DFT results

## orthorhombic lanthanum tungsten oxide (LaWO4) (Cmmm, #65)
RPA@r2SCAN results
remark: doubtful: it includes the strain energy of another functional's geometry
enthalpy of formation: -2.6 eV per atom

## cubic TlPN2 (Fd-3m, #227)
PET-MAD-S 1.6 (machine-learned potential) results
lowest optical phonon frequency at Γ (imaginary shown as negative): -199.6 cm⁻¹

## HfZrIn (I4mm)
DFT-PBEsol results
average DOS within approximately ±0.2 eV of the Fermi level: 0.957 states/eV per atom
mean Fermi velocity ⟨v_F⟩: 3.765 10⁵ m/s
Hill-averaged shear modulus G_H: 43.18 GPa
E_VRH: 113.5 GPa
elastic stiffness c11: 200.7 GPa
elastic stiffness c12: 30.12 GPa

## In2Ga2AlSb5 (I-4m2)
PET-OMat-S (machine-learned potential) results
enthalpy of formation: -0.1 eV per atom